compound & space group & system & theory & remark & result \\
\hline
Ga3BNAs3 & P1 & neutral As vacancy (next to 4 Ga), 32-atom cell & r2SCAN & - & average outward relaxation of the first-neighbor shell around the defect -0.448 angstrom; largest displacement of a host atom 0.573 angstrom \\
intermetallic YbNi4Au & F-43m, no. 216 & Vac_Yb^0 defect, cell size N_atoms = 24 & PBEsol & - & average outward relaxation of the first-neighbor shell around the defect -0.054 angstrom; largest displacement of a host atom 0.126 angstrom \\
Al3Ga3PSb5 & Pmm2, no. 25 & Al_Ga^0 defect (site 2 of 3), cell size N_atoms = 24 & r2SCAN & - & average outward relaxation of the first-neighbor shell around the defect -0.001 angstrom; largest displacement of a host atom 0.018 angstrom \\
intermetallic Ca4Ag3Bi8 & P-4m2, no. 115 & Bi_Ag^0 defect (site 2 of 3), cell size N_atoms = 30 & PBEsol & doubtful: the result may have an error that comes from the set-up or the analysis & average outward relaxation of the first-neighbor shell around the defect 0.091 angstrom \\